Simulation summary

With MACE-MPA-0 (machine-learned potential), we obtain for the (100) face of Ni2CuAl in I4/mmm, tetragonal (3.7 Å film) an E_surf of 1.9 J/m2. Calculations on Ta3Nb3Pt2 in R32 with mBEEF yield a calculated electronic band gap of 0.0 eV. Calculations on the (100) surface of AgSbSe3 in C2/m (6.8 Å film) with DFT (r2SCAN) yield an average DOS within approximately ±0.2 eV of the Fermi level of 0.379 states/eV per atom. With DFT (LDA), we obtain for VHf2Se2S4 in C2/m, monoclinic an average DOS within approximately ±0.4 eV of the Fermi level of 0.462 states/eV per atom, a spin polarization around the Fermi energy of 71.49 % and a largest local spin magnetic moment μ_spin of 1.021 μ_B. With hybrid DFT (HSE06), we obtain for the (001) face of ScPd4As2 in P42/mnm, tetragonal (10.0 Å film) an electron work function of 4.7 eV. With LDA+U, we obtain for NpOI in P4/nmm, tetragonal (remark: doubtful) an average DOS within approximately ±0.4 eV of the Fermi level of 0.006 states/eV per atom. Calculations on HgZn2S2Se in P3m1 with DFT (LDA) (remark: doubtful: it includes the strain energy of another functional's geometry) yield a formation enthalpy of -0.6 eV per atom. Calculations on the (11-20) face of ScPdGa in P-6m2, hexagonal (13.1 Å film) with hybrid DFT (HSE06) yield an electron work function of 4.4 eV. With MACE-MPA-0 (machine-learned potential), we obtain for In6AlP2As5 in R3m a shear modulus (VRH average) of 23.40 GPa, a Hill Young's modulus E_H of 61.96 GPa, a single-crystal elastic constant C11 of 97.49 GPa, a single-crystal elastic constant C12 of 43.21 GPa, a single-crystal elastic constant C13 of 35.57 GPa and a single-crystal elastic constant C33 of 105.0 GPa. Calculations on the (001) face of MgScPt in Pnma, orthorhombic (12.4 Å film) with hybrid DFT (HSE06) (remark: doubtful: it includes the strain energy of another functional's geometry) yield an E_surf of 1.3 J/m2. Calculations on the (010) face of CoPd3Ni3 in Imm2, orthorhombic (8.9 Å film) with DFT-PBEsol yield a ⟨d_NN⟩ of 2.471 Å, a slab thickness d between the centres of the outermost atoms of 7.376 Å and a shortest interatomic distance of 2.334 Å. With DFT (r2SCAN), we obtain for a neutral V(Mg) center (site 1 of 3) in Mg3Zn4S7 in Cm, monoclinic (42-atom cell, from the pure elements) a formation energy E_f of 6.3 eV. Calculations on a Ni(Ag) center in Ag2Zn7 in P-31m, trigonal (1 in 6) with DFT-PBEsol yield an average DOS within approximately ±0.4 eV of the Fermi level of 0.285 states/eV per atom. Calculations on the (100) face of LaPdGeP in P4/nmm, tetragonal (10.4 Å film) with PET-OMat-S (machine-learned potential) yield an E_surf of 1.1 J/m2. Calculations on the (100) surface of AgIBr2 in C2/m (3.7 Å film) with r2SCAN+D4 yield a calculated electronic band gap of 1.2 eV. Calculations on a neutral V(H) center in CeC3O6H3 in R3m, rhombohedral (26-atom cell) with OFR2 yield an average DOS within approximately ±0.4 eV of the Fermi level of 0.296 states/eV per atom, a spin polarization around the Fermi energy of 75.36 %, a total magnetic moment per cell of 2.999 μ_B and a largest local spin magnetic moment μ_spin of 0.936 μ_B.